Q: What does a learned potential give for melt-quenched amorphous 44Al2O3·50.7SiO2·5.2La2O3?
A: The ρ_mass is 2.946 g/cm³, the atomic number density ρ0 is 76.507 atoms/nm³ and the average cation CN is 4.430.

Q: What does r²SCAN+rVV10 give for melt-quenched amorphous 61.9Al2O3·21P2O5·7.6K2O·9.5CaO (remark: a learned potential made the glass)?
A: The mass density ρm is 2.817 g/cm³, the Young modulus is 90.639 GPa, the mean coordination of the cations is 4.789, the avg. bond length is 1.953 Å and the E_form is -2.998 eV/atom.